Compound & Symmetry & Functional & Result \\
\hline
Mo2Sb3 & R-3c & PBEsol & calculated band gap 0.00 eV \\
RhNi7 & Fm-3m & HSE06 & density of states within about 0.2 eV of the Fermi level 0.382 states/eV per atom; spin polarisation near the Fermi level -43.81 %; largest spin moment on one atom 1.140 μB \\